## Rb2SnCl4Br2 in I4/mmm, #139
HSE06 results
calculated smallest direct gap: 3.181 eV

## 2H-SnS2 in P-3m1
HSE06+D3(BJ) results
calculated band-gap energy: 2.35 eV
expt.: band gap 2.22 eV (CdI2 type, single crystal, 300 K, indirect, allowed transitions, optical absorption)

## CaMg3Se4 in Cm, #8, pressurized to 1 GPa
LDA results
volume per atom: 24.7 Å³/atom

## Mg2Cd4S3Se3 in P3m1, -1% biaxial strain in the (0001) plane
r2SCAN results
volume per atom: 25.9 Å³/atom